Calculated properties

Crystal; Symmetry; Theory; Result
MgNi2Pt9; P4/mmm; r2SCAN+SOC; "orbital moments (spins along c, Ni) 0.024 μB; orbital moments (spins along a, Ni) 0.027 μB"
BiMn2Te; P-6m2; r2SCAN+SOC; "orbital moments (spins along c, Bi) 0.108 μB; orbital moments (spins along a, Mn) 0.063 μB; orbital moments (spins along a, Bi) 0.102 μB"
VFeB3; Cmcm; r2SCAN+SOC; "orbital moments (spins along c, V) -0.001 μB; orbital moments (spins along c, Fe) 0.019 μB; orbital moments (spins along b, V) -0.005 μB; orbital moments (spins along b, Fe) 0.025 μB"
Fe3Zr2Hf; P4/mmm; r2SCAN+SOC; orbital moments (spins along c, Zr) -0.004 μB
Ga2Ir2CoMnTi2; P-4m2; r2SCAN+SOC; "orbital moments (spins along c, Ti) -0.010 μB; orbital moments (spins along c, Mn) 0.044 μB; orbital moments (spins along c, Co) 0.032 μB; orbital moments (spins along a, Ti) -0.016 μB; orbital moments (spins along a, Mn) 0.035 μB; orbital moments (spins along a, Co) 0.035 μB"
Al2PdFe; P4/mmm; r2SCAN+SOC; "orbital moments (spins along c, Fe) 0.027 μB; orbital moments (spins along a, Fe) 0.028 μB"
SrCoAsO6; P312; r2SCAN+SOC; "orbital moments (spins along [−0.04 0 1], Co) 0.021 μB; orbital moments (spins along [−0.04 0 1], O) 0.003 μB; orbital moments (spins along [1 0 0.04], Co) 0.034 μB; orbital moments (spins along [1 0 0.04], O) 0.002 μB"
HfZr3Co8; R3m; r2SCAN+SOC; orbital moments (spins along a, Hf) -0.023 μB
Ac2MgRuO6; Fm-3m; r2SCAN+SOC; "orbital moments (spins along [1 −1 −1], Ru) -0.005 μB; orbital moments (spins along [1 −1 −1], O) 0.003 μB; orbital moments (spins along [110], Ru) 0.069 μB; orbital moments (spins along [110], O) 0.004 μB"
GaNi14Ta; P4/mmm; r2SCAN+SOC; orbital moments (spins along a, Ta) -0.004 μB
FeTa4Ge; P4/mcc; r2SCAN+SOC; orbital moments (spins along c, Ta) -0.011 μB
Sn4FeMg; I4/mcm; r2SCAN+SOC; "orbital moments (spins along c, Fe) 0.094 μB; orbital moments (spins along a, Fe) 0.091 μB"
RhNiFeTi; Pmmm; r2SCAN+SOC; orbital moments (spins along b, Rh) 0.022 μB
IrNi5; P4/mmm; r2SCAN+SOC; "orbital moments (spins along c, Ir) 0.077 μB; orbital moments (spins along a, Ir) 0.074 μB"
Zn4FeZr; F-43m; r2SCAN+SOC; "orbital moments (spins along [1 −1 1], Zr) -0.023 μB; orbital moments (spins along [1 −1 1], Fe) 0.056 μB; orbital moments (spins along [110], Fe) 0.056 μB"
Cs2TlFeF6; Fm-3m; r2SCAN+SOC; "orbital moments (spins along [1 1 −1], Fe) 0.013 μB; orbital moments (spins along [1 −1 0], Fe) 0.013 μB"